Calculated properties

orthorhombic Mg₂In₂Sn₃ (Cmmm, no. 65)
functional: r2SCAN
magnitude of the In quadrupole coupling constant: 99.1 MHz
highest In NQR frequency: 16.5 MHz

rhombohedral SrIn₈Bi₆ (R3̄, no. 148)
functional: r²SCAN+rVV10
magnitude of the Bi quadrupole coupling constant: 251 MHz
highest Bi NQR frequency: 41.7 MHz

monoclinic HfZrNiP (P2₁/m, no. 11)
functional: r2SCAN
magnitude of the Zr quadrupole coupling constant: 11.3 MHz
highest Zr NQR frequency: 3.33 MHz
V_zz at the Ni nucleus: -3.06 ×10²¹ V/m²
quadrupole asymmetry parameter for nickel: 0.28
magnitude of the Ni quadrupole coupling constant: 12.0 MHz
highest Ni NQR frequency: 6.08 MHz

monoclinic CsVO(SO₄)₂ (P2₁/c, no. 14)
functional: r2SCAN
magnitude of the V quadrupole coupling constant: 4.37 MHz
highest V NQR frequency: 0.877 MHz

monoclinic Sr₂CaTaO₆ (P2₁/c, no. 14)
functional: r2SCAN
magnitude of the Ca quadrupole coupling constant: 1.27 MHz
highest Ca NQR frequency: 0.259 MHz
V_zz at the Ta nucleus: -4.51 ×10²¹ V/m²
quadrupole asymmetry parameter for tantalum: 0.99
magnitude of the Ta quadrupole coupling constant: 346 MHz
highest Ta NQR frequency: 66.2 MHz

orthorhombic CaCoGe₂ (Cmcm, no. 63)
functional: r2SCAN
magnitude of the Co quadrupole coupling constant: 4.03 MHz
highest Co NQR frequency: 0.805 MHz

hexagonal PtInGa (P6̄2m, no. 189)
functional: r2SCAN
magnitude of the Ga quadrupole coupling constant: 10.9 MHz
highest Ga NQR frequency: 6.01 MHz

K2NaSbSe4 (I-42m)
functional: r²SCAN+rVV10
magnitude of the Na quadrupole coupling constant: 1.86 MHz
highest Na NQR frequency: 0.931 MHz
V_zz at the Sb nucleus: -0.58 ×10²¹ V/m²
quadrupole asymmetry parameter for antimony: 0.00
magnitude of the Sb quadrupole coupling constant: 7.62 MHz
highest Sb NQR frequency: 2.29 MHz

tetragonal VCoRu₂ (P4/mmm, no. 123)
functional: r2SCAN
magnitude of the Co quadrupole coupling constant: 28.8 MHz
highest Co NQR frequency: 6.16 MHz
V_zz at the Ru nucleus: 2.23 ×10²¹ V/m²
quadrupole asymmetry parameter for ruthenium: 0.36
magnitude of the Ru quadrupole coupling constant: 24.8 MHz
highest Ru NQR frequency: 7.26 MHz

hexagonal CaPd₃Ga₂ (P6/mmm, no. 191)
functional: r2SCAN
magnitude of the Pd quadrupole coupling constant: 98.9 MHz
highest Pd NQR frequency: 29.6 MHz
V_zz at the Ga nucleus: -7.88 ×10²¹ V/m²
quadrupole asymmetry parameter for gallium: 0.00
magnitude of the Ga quadrupole coupling constant: 32.6 MHz
highest Ga NQR frequency: 16.3 MHz

monoclinic BiZnCrO₅ (P2₁/c, no. 14)
functional: r²SCAN+U
magnitude of the Zn quadrupole coupling constant: 12.6 MHz
highest Zn NQR frequency: 3.40 MHz
V_zz at the Cr nucleus: -8.67 ×10²¹ V/m²
quadrupole asymmetry parameter for chromium: 0.19
magnitude of the Cr quadrupole coupling constant: 31.5 MHz
highest Cr NQR frequency: 15.8 MHz

hexagonal MgZn₃Al₃ (P6₃/m, no. 176)
functional: r2SCAN
magnitude of the Zn quadrupole coupling constant: 6.86 MHz
highest Zn NQR frequency: 2.00 MHz
V_zz at the Al nucleus: -0.39 ×10²¹ V/m²
quadrupole asymmetry parameter for aluminum: 0.88
magnitude of the Al quadrupole coupling constant: 1.40 MHz
highest Al NQR frequency: 0.376 MHz

MgNiIn4 (Cmcm)
functional: r2SCAN
magnitude of the Ni quadrupole coupling constant: 3.44 MHz
highest Ni NQR frequency: 1.85 MHz

tetragonal La₂Ni₄Sn₃Sb (P4̄m2, no. 115)
functional: r2SCAN
magnitude of the Sb quadrupole coupling constant: 230 MHz
highest Sb NQR frequency: 68.9 MHz

orthorhombic Na₂LiAgI₄ (Pmn2₁, no. 31)
functional: r²SCAN+rVV10
magnitude of the Li quadrupole coupling constant: 0.0070 MHz
highest Li NQR frequency: 0.0035 MHz
V_zz at the Ag nucleus: 0.55 ×10²¹ V/m²
quadrupole asymmetry parameter for silver: 0.91

tetragonal MgAu₂Zn (P4/mmm, no. 123)
functional: r2SCAN
magnitude of the Zn quadrupole coupling constant: 1.42 MHz
highest Zn NQR frequency: 0.426 MHz

rhombohedral KNa₂SbCl₆ (R3, no. 146)
functional: r²SCAN+rVV10
magnitude of the Sb quadrupole coupling constant: 36.0 MHz
highest Sb NQR frequency: 10.8 MHz

kalsilite (KAlSiO4) (P63)
functional: r2SCAN
magnitude of the Al quadrupole coupling constant: 1.41 MHz
highest Al NQR frequency: 0.422 MHz
V_zz at the Si nucleus: 0.40 ×10²¹ V/m²
quadrupole asymmetry parameter for silicon: 0.00

ZnFe2(AsO4)2(OH)2 (P21/c)
functional: r²SCAN+U
magnitude of the As quadrupole coupling constant: 15.5 MHz
highest As NQR frequency: 7.79 MHz

monoclinic C₉H₆BrNO (P2₁/c, no. 14)
functional: r²SCAN+rVV10
magnitude of the N quadrupole coupling constant: 5.93 MHz
highest N NQR frequency: 5.53 MHz
V_zz at the Br nucleus: 73.7 ×10²¹ V/m²
quadrupole asymmetry parameter for bromine: 0.11
magnitude of the Br quadrupole coupling constant: 550 MHz
highest Br NQR frequency: 276 MHz

monoclinic Sr₂GaIrO₆ (P2₁/c, no. 14)
functional: r2SCAN
magnitude of the Ga quadrupole coupling constant: 16.1 MHz
highest Ga NQR frequency: 8.09 MHz

monoclinic Rb₂ZnAsH (P2₁/m, no. 11)
functional: r²SCAN+rVV10
magnitude of the As quadrupole coupling constant: 47.2 MHz
highest As NQR frequency: 24.1 MHz
V_zz at the H nucleus: 0.58 ×10²¹ V/m²
quadrupole asymmetry parameter for hydrogen: 0.11
magnitude of the H quadrupole coupling constant: 0.040 MHz
highest H NQR frequency: 0.031 MHz

orthorhombic CsSrCdF₆ (Imma, no. 74)
functional: r2SCAN
magnitude of the Sr quadrupole coupling constant: 63.3 MHz
highest Sr NQR frequency: 10.5 MHz
V_zz at the Cd nucleus: -6.60 ×10²¹ V/m²
quadrupole asymmetry parameter for cadmium: 0.34

monoclinic KGd(CO₃)₂ (C2/c, no. 15)
functional: r2SCAN
magnitude of the Gd quadrupole coupling constant: 216 MHz
highest Gd NQR frequency: 125 MHz
V_zz at the C nucleus: 2.91 ×10²¹ V/m²
quadrupole asymmetry parameter for carbon: 0.24

triclinic C₈H₈ClN₃O₅Ru (P1̄, no. 2)
functional: r²SCAN+rVV10
magnitude of the Cl quadrupole coupling constant: 30.1 MHz
highest Cl NQR frequency: 15.1 MHz

hexagonal ScAg₃Zn₂ (P6₃/mmc, no. 194)
functional: r2SCAN
magnitude of the Zn quadrupole coupling constant: 11.3 MHz
highest Zn NQR frequency: 3.39 MHz

rhombohedral KZn₂(BO₃)Br₂ (R32, no. 155)
functional: r2SCAN
magnitude of the Zn quadrupole coupling constant: 4.96 MHz
highest Zn NQR frequency: 1.49 MHz
V_zz at the B nucleus: 2.56 ×10²¹ V/m²
quadrupole asymmetry parameter for boron: 0.00
magnitude of the B quadrupole coupling constant: 2.51 MHz
highest B NQR frequency: 1.25 MHz

tetragonal CaCuAgSn₂ (I4̄m2, no. 119)
functional: r2SCAN
magnitude of the Cu quadrupole coupling constant: 0.989 MHz
highest Cu NQR frequency: 0.494 MHz
V_zz at the Ag nucleus: -0.75 ×10²¹ V/m²
quadrupole asymmetry parameter for silver: 0.00
V_zz at the Sn nucleus: 6.40 ×10²¹ V/m²
quadrupole asymmetry parameter for tin: 0.19

K2HfTiO5 (Cmc21)
functional: r2SCAN
magnitude of the Ti quadrupole coupling constant: 17.2 MHz
highest Ti NQR frequency: 3.50 MHz

orthorhombic KLiBaH₄ (Cmcm, no. 63)
functional: r2SCAN
magnitude of the Li quadrupole coupling constant: 0.114 MHz
highest Li NQR frequency: 0.058 MHz
V_zz at the Ba nucleus: -3.51 ×10²¹ V/m²
quadrupole asymmetry parameter for barium: 0.30
magnitude of the Ba quadrupole coupling constant: 20.0 MHz
highest Ba NQR frequency: 10.2 MHz

monoclinic La₆GeAs₂S₃ (C2/m, no. 12)
functional: r²SCAN+rVV10
magnitude of the As quadrupole coupling constant: 11.6 MHz
highest As NQR frequency: 5.92 MHz

trigonal Ni₂InS₃ (P3̄m1, no. 164)
functional: r2SCAN
magnitude of the S quadrupole coupling constant: 7.11 MHz
highest S NQR frequency: 4.03 MHz